Computed values

[transition-state theory on rev-vdW-DF2//r2SCAN+rVV10] TiN (100), bare, bis(ethylcyclopentadienyl)manganese adsorbed, 1.16 nm² surface unit cell (remark: not checked against measurements; crowded by its periodic images; the adsorbed molecule has a nearly broken bond; the gas's spin state is unsure): activation energy for molecular desorption from the Arrhenius equation at 250 °C = 1.68 eV, base-10 logarithm of the rate constant for desorption of the intact molecule in s⁻¹ at 150 °C = 0.1, base-10 logarithm of the rate constant for desorption of the intact molecule in s⁻¹ at 250 °C = 4.0, base-10 logarithm of the rate constant for desorption of the intact molecule in s⁻¹ at 350 °C = 6.5, base-10 logarithm of the rate constant for desorption of the intact molecule in s⁻¹ at 450 °C = 8.4
[r2SCAN+rVV10] amorphous HfO2 with 6.7 OH per 100 Å² of surface, reaction O-H* + InMe3 → O-InMe2* + CH4 (InMe3 = trimethylindium) at a full inhibitor layer of butanethiol (bound by BuSH + OH* → C4H9S* + H2O; 3.3 per nm²), less one molecule per cell,, 1.19 nm² surface unit cell (remark: one patch of a glass that a learned potential made): qB(reacting H, TS) from Bader charge analysis = 0.51 e, qB(reacting In, TS) from Bader charge analysis = 1.39 e, qB(reacting C, TS) from Bader charge analysis = -0.45 e
[HSE06-D3(BJ)//r2SCAN+rVV10] α-cristobalite SiO2(101) with 4.9 Q³ silanols per nm², reaction O-H* + HfCl4 → O-HfCl3* + HCl at a full inhibitor layer of (dimethylamino)trimethylsilane (bound by SiMe3(NMe2) + H* → SiC3H9* + C2H7N; 2.5 per nm²), 1.63 nm² surface unit cell (remark: not checked against measurements): ΔE, separated reactants → adsorbed products = 0.26 eV, overall energy change of reaction from isolated reactants to isolated products = 0.45 eV
[r2SCAN+rVV10] bare W(110), reaction AlMe2(OiPr) → AlC4H10O* + CH3* (AlMe2(OiPr) = isopropoxodimethylaluminium) at a full inhibitor layer of aniline (bound by aniline → C6H6N* + ½ H2; 2.7 per nm²), less one molecule per cell,, 1.48 nm² cell (remark: not checked against measurements): energy of the transition state with respect to the separated reactants = -2.09 eV, energy barrier with respect to the adsorbed state = 0.09 eV, ΔE‡ shift of the TS level by the inhibitor (inhibited − uninhibited, best site on each) = 0.89 eV, ΔE, separated reactants → adsorbed products = -2.44 eV
[transition-state theory on r2SCAN+rVV10] bare Ru(10-10) surface, tetrakis(dimethylamido)hafnium adsorbed on a full inhibitor layer of aniline (bound by aniline → C6H6N* + ½ H2; 3.3 per nm²), less one molecule per cell,, 0.92 nm² surface unit cell (remark: not checked against measurements; crowded by its periodic images; r2SCAN+rVV10's magnetism here may be an artefact; with estimated vibrations): activation energy for molecular desorption from the Arrhenius equation at 250 °C = 1.22 eV, log10 of the pre-exponential for desorption of the adsorbed molecule without reaction, in s⁻¹, at 250 °C = 19.1, base-10 logarithm of the rate constant for desorption of the intact molecule in s⁻¹ at 150 °C = 4.5, base-10 logarithm of the rate constant for desorption of the intact molecule in s⁻¹ at 250 °C = 7.3, base-10 logarithm of the rate constant for desorption of the intact molecule in s⁻¹ at 350 °C = 9.2